With HSE12, we obtain for CV2 (P-3m1) (+1% uniaxial strain along [0001]) (remark: without LO-TO splitting) a top optical phonon of 705 cm-1. Calculations on WMo2Si6 (C222) with r2SCAN (remark: without LO-TO splitting) yield a top optical phonon of 421 cm-1. With r2SCAN+D3(BJ), we obtain for CsRbLa2O4 (P-6m2) (-1.5% biaxial strain in the (0001) plane) (remark: without LO-TO splitting) a top optical phonon of 453 cm-1. With r2SCAN, we obtain for hexagonal CaCuSb (P6$_{3}$/mmc, hexagonal) (remark: without LO-TO splitting) a top optical phonon of 225 cm-1. Calculations on hexagonal Cu$_{2}$Ga$_{3}$La (P6/mmm, hexagonal) (+1.6% biaxial strain parallel to (10$\bar{1}$0)) with r2SCAN (remark: without LO-TO splitting) yield a top optical phonon of 240 cm-1. Calculations on cubic MgSiZn (F$\bar{4}$3m, cubic) (constrained to the MgZnGa lattice) with AM05 (remark: without LO-TO splitting) yield a top optical phonon of 227 cm-1. With rVV10, we obtain for rhombohedral BiSnTe$_{3}$ (R$\bar{3}$, rhombohedral) (remark: without LO-TO splitting) a top optical phonon of 194 cm-1. Calculations on orthorhombic Ag$_{2}$GaInSr (Imm2, orthorhombic) with PBEsol (remark: without LO-TO splitting) yield a top optical phonon of 194 cm-1. Calculations on trigonal Al$_{2}$Ca$_{2}$Se$_{5}$ (P$\bar{3}$m1, trigonal) (+1% biaxial strain parallel to (0001)) with MACE-MPA-0+D3(BJ) (machine-learned potential) (remark: without LO-TO splitting) yield a top optical phonon of 441 cm-1. Calculations on Y2RuCoZn (Imm2) with PET-OMat-S (machine-learned potential) (remark: without LO-TO splitting) yield a top optical phonon of 201 cm-1. With PBEsol, we obtain for ScZrV2As2 (I4mm) (remark: without LO-TO splitting) a top optical phonon of 310 cm-1. Calculations on orthorhombic AsGa$_{3}$PSb (C222$_{1}$, orthorhombic) with PET-OMAD-S (machine-learned potential) (remark: without LO-TO splitting) yield a top optical phonon of 345 cm-1. Calculations on delta-AuSn with GAM (remark: without LO-TO splitting) yield a top optical phonon of 123 cm-1. With rVV10, we obtain for monoclinic AlClS (P2$_{1}$/m, monoclinic) (remark: without LO-TO splitting) a top optical phonon of 567 cm-1. Calculations on tetragonal diindium pentatelluride (I4/m, tetragonal) with HSE12s (remark: without LO-TO splitting) yield a top optical phonon of 196 cm-1. With r2SCAN, we obtain for L12 Ir$_{3}$Ta (pressure: 6 GPa) (remark: without LO-TO splitting) a top optical phonon of 186 cm-1. Calculations on beta-hafnium molybdate (+3% strain along [100], no Poisson relaxation) with PBEsol (remark: without LO-TO splitting) yield a top optical phonon of 998 cm-1. Calculations on Ga3AlN3P (P3m1) with PBEsol (remark: without LO-TO splitting) yield a top optical phonon of 709 cm-1. With PET-MAD-S 1.6 (machine-learned potential), we obtain for SrAg2Au2 (I4/mmm) (remark: without LO-TO splitting) a top optical phonon of 138 cm-1. With PBEsol, we obtain for hexagonal AlBa$_{3}$N$_{3}$ (P6$_{3}$/m, hexagonal) (remark: without LO-TO splitting) a top optical phonon of 685 cm-1. Calculations on orthorhombic CdMgO$_{2}$ (Pmmn, orthorhombic) with r2SCAN (remark: without LO-TO splitting) yield a top optical phonon of 526 cm-1. With HSE06+D3(BJ), we obtain for Hf3Te2 (I4/mmm) (-0.75% biaxial strain in the (001) plane) (remark: without LO-TO splitting) a top optical phonon of 182 cm-1. With HSE06, we obtain for tetragonal MgNb$_{2}$Rh$_{3}$ (P4/mmm, tetragonal) (remark: without LO-TO splitting) a top optical phonon of 301 cm-1. With r2SCAN, we obtain for cubic AlRh$_{2}$Ti (Fm$\bar{3}$m, cubic) (remark: without LO-TO splitting) a top optical phonon of 308 cm-1. With PBEsol+U, we obtain for Be2CdZnTe4 (P3m1) (remark: without LO-TO splitting) a top optical phonon of 480 cm-1. Calculations on trigonal CaNa$_{2}$O$_{2}$ (P$\bar{3}$m1, trigonal) with WC (remark: without LO-TO splitting) yield a top optical phonon of 407 cm-1. With PET-OMAD-S (machine-learned potential), we obtain for tetragonal As$_{4}$BeMgSi$_{2}$ (I$\bar{4}$2m, tetragonal) (remark: without LO-TO splitting) a top optical phonon of 514 cm-1. Calculations on tetragonal CdGeRb$_{2}$Se$_{4}$ (I$\bar{4}$2m, tetragonal) with PBEsol (remark: without LO-TO splitting) yield a top optical phonon of 267 cm-1. With r2SCAN, we obtain for CsK2As (Fm-3m) (remark: without LO-TO splitting) a top optical phonon of 118 cm-1. Calculations on rhombohedral Ag$_{2}$CaGe (R$\bar{3}$m, rhombohedral) with HSE06 (remark: without LO-TO splitting) yield a top optical phonon of 185 cm-1. Calculations on NbW3 (Immm) (at 2 GPa) with PBEsol (remark: without LO-TO splitting) yield a top optical phonon of 266 cm-1. Calculations on cubic HfMgNi$_{2}$ (Fm$\bar{3}$m, cubic) with PBEsol (remark: without LO-TO splitting) yield a top optical phonon of 303 cm-1.